Calculated properties

According to r2SCAN, orthorhombic Pd<sub>2</sub>B (Pnnm) (-1% uniaxial strain along [001]) has a lowest zone-center optical phonon frequency (negative if imaginary) of 95.47 cm-1.
At the PBEsol level, orthorhombic CuCoTi (Cmcm) shows a lowest zone-center optical phonon frequency (negative if imaginary) of 91.06 cm-1.
At the r2SCAN+D3(BJ) level, orthorhombic Al<sub>2</sub>SSe<sub>2</sub> (Imm2) shows a lowest zone-center optical phonon frequency (negative if imaginary) of 96.98 cm-1, a direction-averaged lattice contribution to the thermal conductivity at room temperature of 13.99 W/mK and an average κ<sub>L</sub> at room temperature (isotopically pure) of 14.68 W/mK.
According to r2SCAN, tetragonal ZnBeTe<sub>2</sub> (I-42d) has a lowest zone-center optical phonon frequency (negative if imaginary) of 70.91 cm-1, a direction-averaged lattice contribution to the thermal conductivity at room temperature of 15.71 W/mK, a basal-plane (⊥ c) lattice thermal conductivity at room temperature of 15.80 W/mK, a lattice thermal conductivity parallel to c (300 K) of 15.51 W/mK and an average κ<sub>L</sub> at room temperature (isotopically pure) of 16.72 W/mK.
According to PET-OMat-S (machine-learned potential), CuSnO2 (P63/mmc) has a lowest zone-center optical phonon frequency (negative if imaginary) of -51.36 cm-1.
At the r2SCAN level, rhombohedral Zr<sub>2</sub>Mg<sub>3</sub> (R-3m) (+3% biaxial strain in the (0001) plane, other dimensions held) shows a lowest zone-center optical phonon frequency (negative if imaginary) of 64.63 cm-1.
At the r2SCAN level, cubic ZnIn<sub>2</sub>MgF<sub>6</sub> (Fm-3m) shows a lowest zone-center optical phonon frequency (negative if imaginary) of 34.49 cm-1, an average high-frequency dielectric constant of 3.656, an isotropically averaged refractive index n(λ → ∞) of 1.912 and a birefringence Δn (n<sub>e</sub> − n<sub>o</sub>) of 0.000.
At the HSE06 level, Cu3GaS4 (I-42m) shows a lowest zone-center optical phonon frequency (negative if imaginary) of 93.61 cm-1.